Calculated properties

[r²SCAN] PdPt3Sc4O14 [R-3m]: magnetic moment per atom = 0.00 μB per atom
[HSE06] Sr2LaAlO5 [P21/c]: magnetic moment per atom = 0.00 μB per atom
[HSEsol] CaLaAlO4 [I4mm]: magnetic moment per atom = 0.00 μB per atom
[r²SCAN] La3Pd2 [C2/m]: magnetic moment per atom = 0.09 μB per atom
[r²SCAN] LaPt [I41/amd]: magnetic moment per atom = 0.00 μB per atom
[r²SCAN] Hf3TaPb2B6 [P3m1]: magnetic moment per atom = 0.00 μB per atom
[r²SCAN] Ag3Zn8AuSc4O16 [P-3m1]: magnetic moment per atom = 0.00 μB per atom
[r²SCAN] HfTi2O6 [C2/m]: magnetic moment per atom = 0.00 μB per atom
[r²SCAN] arsenic monoxide [P3m1]: magnetic moment per atom = 0.00 μB per atom
[r²SCAN] Hf6Cd4Tl2N3 [C2/m]: magnetic moment per atom = 0.00 μB per atom
[HSEsol] BaCd18Zn17Se36 [I-42m]: magnetic moment per atom = 0.00 μB per atom
[r²SCAN] ThCoH2 [P63/mmc]: magnetic moment per atom = 0.00 μB per atom
[r²SCAN] LiAlSi2N4 [I-4]: magnetic moment per atom = 0.00 μB per atom
[r²SCAN] Sc4TiN4 [I4/m]: magnetic moment per atom = 0.00 μB per atom
[r²SCAN+U] Fe8TiO14 [R3]: magnetic moment per atom = 0.14 μB per atom
[HSE06] Li3Ga2N3 [P3m1]: magnetic moment per atom = 0.00 μB per atom